Computed values

V3TaHf2N6 in No. 155
functional: DFT-PBEsol
formation energy from the elements: -1.32 eV/atom

Sc6WO12 in R-3
functional: DFT (r2SCAN)
formation energy from the elements: -3.57 eV/atom
expt.: formation enthalpy = -6577.2 kJ/mol

PbCaSe2 in No. 123
functional: DFT (LDA)
formation energy from the elements: -1.30 eV/atom

Al7NAs6 in No. 146
functional: DFT (r2SCAN)
formation energy from the elements: -0.67 eV/atom

Ga2RhV5 in No. 115
functional: DFT (LDA)
remark: doubtful: it includes the strain energy of another functional's geometry
formation energy from the elements: -0.36 eV/atom

Be4Cd2S5Se in No. 160
functional: r2SCAN+D3(BJ)
formation energy from the elements: -0.97 eV/atom

CaSnO3 in R-3
functional: r2SCAN+rVV10
formation energy from the elements: -2.56 eV/atom

Mg4SiGeO8 in No. 156
functional: MACE-MPA-0 (machine-learned potential)
formation energy from the elements: -2.67 eV/atom